{"formula": "amorphous In-Zn mixed oxide with a molar In-to-Zn ratio of 1:1", "case": "O atom (bonded to 3 In and 1 Zn; 3.67 Å from the defect) at an O vacancy (charge +2; the missing O was bonded to 4 In; nearest metals In at 2.1 Å, In at 2.3 Å, In at 2.6 Å, In at 2.7 Å and Zn at 3.0 Å)", "xc": "DFT-r2SCAN", "remark": "not checked against measurements; a learned potential made the glass; includes a lasting rearrangement of the glass; without the cell's charged background, about 0.2 eV higher per unit of positive charge; with the core hole its sign may differ", "initial-state O 1s core-level binding energy shift relative to the O average in the defect-free film [eV]": -0.01, "defect-induced initial-state shift in the O 1s binding energy of the same atom [eV]": -0.14}
{"formula": "amorphous ZrSiO4", "case": "reaction Si-O + H2O → Si-OH + H-O of one molecule with one Si-O bond, at one 1.58 Å bond picked as typical, with the attacked Si bonded to 4 O, and the leaving O to 1 Si and 1 Zr at an angle of 140° to the bond", "xc": "PBE0-D3(BJ) on r2SCAN+rVV10 geometries", "remark": "the same calculation in r2SCAN+rVV10 missed its lab check on reaction energies; a learned potential made the glass; other bonds change too; the search is unsure in glasses with a metal; the attacked bond doesn't fully break", "energy of the product minus that of the free molecule plus the empty glass [eV]": 0.51}
{"formula": "sapphire (Al2O3)", "case": "defect pair of a Cl substitutional on O and interstitial H (Cl_O–H_i), charge +1, spin 1/2, about C1 symmetry, nucleus: O with 4 Al at 1.86 to 1.98 Å and 1 H at 2.03 Å, 2.03 Å from the atom with the most spin", "xc": "PBEsol on HSE06 geometries", "remark": "this charge is never the stable one", "isotropic ¹⁷O hyperfine constant A_iso [MHz]": -31.7, "uniaxial hyperfine constant b of the oxygen-17 nucleus (A∥ = a + 2b) [MHz]": -9.35, "¹⁷O nuclear quadrupole coupling e²Qq/h [MHz]": 2.02, "N↑ − N↓ in the atom's Voronoi cell [electrons]": 0.054}
{"formula": "wurtzite GaN", "sg": "P63mc", "case": "Ge on N's site, net spin 1 μB at charge +4 and 2 μB at charge +3, in a metastable form at charge +4", "xc": "HISS", "remark": "it has rearranged away from the named sites; one charge is never the lowest (negative U); the same atoms are lower as another defect; the spin is unsure; a lower electronic state was found; one vibration describes it poorly; such barriers missed their lab check, and real ones can be far lower", "hole capture barrier Eb (classical, CCD, initial charge state q = +3) [eV]": 0.08}